Li-Ag-Sn compound Li₂AgSn (F-43m), point defect Mg_{Ag}, substituted fraction x = 1/8 | DFT-PBE | substitution energy 0.08 eV
Mo-Al compound MoAl₅ (P6₃22), point defect Si_{Al} (site 2 of 3), substituted fraction x = 1/30 | PET-OMAD-S (machine-learned potential) | substitution energy 0.32 eV
CuP₂ (copper phosphide) (P2₁/c), point defect Ag_{Cu}, substituted fraction x = 1/8 | DFT-PBE | substitution energy 0.53 eV
face-centered cubic Ru, point defect Pt_{Ru}, substituted fraction x = 1/27 | DFT-r2SCAN | substitution energy -0.37 eV
zinc-blende BP (F-43m), point defect S_{P}, substituted fraction x = 1/27 | DFT (LDA) (remark: doubtful: it includes the strain energy of another functional's geometry) | substitution energy 1.30 eV
Sr₄As₂O (I4/mmm), point defect Te_{As}, substituted fraction x = 1/10 | DFT-PBEsol | substitution energy -0.07 eV
Ca5Si3 (Fmmm), Ni substituting for Si (8-fold site), 1 in 12 | DFT-r2SCAN | substitution energy 2.29 eV
BaSrPt₂As₂ (barium strontium platinum arsenide) (P-3m1), point defect Ca_{Ba}, substituted fraction x = 1/4 | DFT-PBEsol | substitution energy 0.17 eV
Ta2Mo2S5Te3 (Cm), Br substituting for S (site 3 of 5), 1 in 10 | PBE+D3(BJ) | substitution energy 0.10 eV
high-temperature tetragonal NbPO₅, point defect As_{P}, substituted fraction x = 1/4 | DFT-PBEsol (remark: doubtful) | substitution energy 4.28 eV
ordered Ge₀.₈₇₅Si₀.₁₂₅ (R3), point defect As_{Si}, substituted fraction x = 1/4 | DFT-PBE (remark: doubtful: it includes the strain energy of another functional's geometry) | substitution energy -0.11 eV
Ga5PAs4 (Cm), Se substituting for As (site 1 of 2), 1 in 12 | PET-OMat-S (machine-learned potential) | substitution energy -0.13 eV
Cr23C6-type Co₂₃B₆, point defect Ni_{Co} (next to 4 Co), substituted fraction x = 1/23 | DFT-PBE (remark: doubtful: it includes the strain energy of another functional's geometry) | substitution energy 0.24 eV
GaAl₄As₃Sb₂ (Cm), point defect Pb_{Al} (next to 3 As and 1 Sb), substituted fraction x = 1/12 | MACE-MPA-0+D3(BJ) (machine-learned potential) | substitution energy 1.35 eV
CdZnSeTe (R3m), point defect Ga_{Cd}, substituted fraction x = 1/7 | revPBE (remark: doubtful: it includes the strain energy of another functional's geometry) | substitution energy 0.88 eV
MgCdSn2P4 (I-4), Sb substituting for Cd, 1 in 4 | DFT (LDA) (remark: doubtful: it includes the strain energy of another functional's geometry) | substitution energy 2.40 eV
ordered Ge₁.₅Si₁.₅N₄ (Pm), point defect Ga_{Ge} (site 3 of 3), substituted fraction x = 1/6 | PBE+D3 (remark: doubtful: it includes the strain energy of another functional's geometry) | substitution energy 0.93 eV
pyrite-type RuTe₂, point defect Bi_{Te}, substituted fraction x = 1/16 | DFT-PBE | substitution energy 1.17 eV
Sc7InN8 (C2/m), Y substituting for Sc (site 4 of 4), 1 in 21 | DFT-PBEsol (remark: doubtful: it includes the strain energy of another functional's geometry) | substitution energy 0.74 eV
AlIn2Ga2P5 (I-4m2), As substituting for P (next to 4 In), 1 in 25 | DFT-r2SCAN (remark: doubtful: it includes the strain energy of another functional's geometry) | substitution energy 0.11 eV
rock-salt AgCl, point defect Cs_{Ag}, substituted fraction x = 1/16 | DFT-PBEsol | substitution energy -3.05 eV
InGaSeTe (P1), point defect Br_{Te} (site 1 of 2), substituted fraction x = 1/8 | PBE+D3(BJ) (remark: doubtful) | substitution energy -0.07 eV
GeBi₂Te₄ (R-3m), point defect Sb_{Te} (3-fold site), substituted fraction x = 1/16 | DFT (LDA) (remark: doubtful: it includes the strain energy of another functional's geometry) | substitution energy 0.60 eV
ordered In₀.₅Ga₀.₅Te, point defect Zn_{Ga} in a sheet, substituted fraction x = 1/9 | MACE-MPA-0 (machine-learned potential) | substitution energy 0.29 eV